CSi in Imm2, no. 44 by B3LYP -> theoretical band gap 1.79 eV; vs experiment: CSi (4H, P63mc): band gap = 3.23 eV (approximate)
HfSn3O8 in P-4m2 by HSE06 -> theoretical band gap 4.00 eV
I₆SnSr₂ in C2/m, no. 12, -1.5% biaxial strain in the (001) plane by HSE06+D3(BJ) -> theoretical band gap 3.02 eV
ordered WSe₁.₂₅S₀.₂₅Te₀.₅ in P1, no. 1 by HSE06+D3(BJ) -> theoretical band gap 1.15 eV
LaZr2Ga2 in Fmmm by HSE06 -> theoretical band gap 0.00 eV
Be₃HgS₂Se₂ in Pmm2, no. 25 by evGW@r2SCAN -> theoretical band gap 2.97 eV
HfN₄Nb₂Ta in Pmm2, no. 25, on the lattice of TaNb2VN4 by HSE06 -> theoretical band gap 0.00 eV
ZnTe in F-43m by DD-RSH-CAM -> theoretical band gap 2.41 eV; vs experiment: band gap = 2.3 eV (bulk)
RhSn₂ in Fm3̄m, no. 225 by rev-vdW-DF2 -> theoretical band gap 0.00 eV; vs experiment: RhSn2 (C16, I4/mcm): band gap = 0 eV (a metal, no gap)
As₄MgWZn₂ in I4̄2m, no. 121 by HISS (remark: doubtful) -> theoretical band gap 0.30 eV
ordered PbZn₂S₂.₅Se₀.₅ in R3m, no. 160 by HSE06 -> theoretical band gap 1.26 eV
Zr3Sc3Ru2Pd4 in I4/mmm, +0.8% biaxial strain in the (110) plane by HSE06 -> theoretical band gap 0.00 eV
ordered Hg₀.₂Zn₀.₈Se₀.₄Te₀.₆ in R3m, no. 160 by HSE06 -> theoretical band gap 1.09 eV
AlPt₂SbZr₂ in I4̄2d, no. 122 by DSH -> theoretical band gap 1.28 eV
CdPb₂SnTe₄ in P2/m, no. 10 by HSE06 -> theoretical band gap 0.00 eV
ordered In₀.₂₅Ga₀.₂₅Al₀.₅P in P4̄2m, no. 111, +1.6% uniaxial strain along [001] by DD-r2SCANH -> theoretical band gap 2.33 eV
CuNbTiW in Pmmm, no. 47 by TM -> theoretical band gap 0.00 eV
Sr2Cu2GeSi in P4mm by revTPSS -> theoretical band gap 0.00 eV
CaP in P-6m2 by SCAN0 -> theoretical band gap 1.83 eV
bixbyite In₂O₃ in Ia3̄, no. 206, +1.5% biaxial strain in the (111) plane by HSE06 -> theoretical band gap 2.50 eV; vs experiment: unstrained In2O3 (cubic, Ia-3): band gap = 2.8 eV
AuBaO₄ in P1̄, no. 2 by r2SCAN -> theoretical band gap 0.84 eV
AlV in Cmmm, no. 65 by WC -> theoretical band gap 0.00 eV
Na2ClBr in P-4m2 by r2SCAN -> theoretical band gap 4.92 eV
HfS₆Sn₂ in R3̄, no. 148, at 2 GPa by DD-r2SCANH -> theoretical band gap 1.53 eV